| compound | symmetry | case | theory | remark | result | observed |
|---|---|---|---|---|---|---|
| PbSiC₂ | P3m1 | (112̄0) surface plane, 6.8 Å thick layer | HSE06 | doubtful: the step to a band edge, which was taken from another method's bands, may not hold here | ionization potential 5.09 eV | - |
| LaY3O6 | P3m1 | neutral Y vacancy (site 2 of 3), 30-atom cell | r2SCAN | - | avg. 1NN radial relaxation around the defect (+ outward, − inward) 0.195 angstrom; largest atomic shift in the host crystal 0.621 angstrom | - |
| galena (PbS) | Fm-3m | (110) surface, 18.8 Å film | PBEsol | - | ionization potential 4.26 eV | PbS (Fm-3m): ionisation energy 5 eV (photoemission threshold) |
| CoMnCTe | Pmn2₁ | - | PBEsol | - | N(E) within ~0.2 eV of E_F 0.555 states/eV per atom; spin polarization around the Fermi energy -11.75 %; maximum atom-resolved spin moment 1.987 μ_B | - |
| WMoGeSi₃ | P4mm | Zn at the Si position (Zn(Si)) (next to 4 Ge, 4 Mo, 1 Si and 1 W), 8.33% Zn-doped, under +2% (001) epitaxial strain | LDA | - | N(E) within ~0.4 eV of E_F 0.269 states/eV per atom | - |
| Nb₃W₂C₂N₃ | P3m1 | neutral W vacancy (V(W)) (site 1 of 2), 40-atom simulation cell | vdW-DF | - | N(E) within ~0.4 eV of E_F 0.273 states/eV per atom | - |
| WTiSi₂ | P6̄m2 | (010) surface plane, 4.5 Å thick layer | r2SCAN | - | WF 3.80 eV | - |
| BaHg | Pm-3m | Cd substituting for Hg, 1 in 16 | PBE+D3(BJ) | - | N(E) within ~0.4 eV of E_F 0.753 states/eV per atom | - |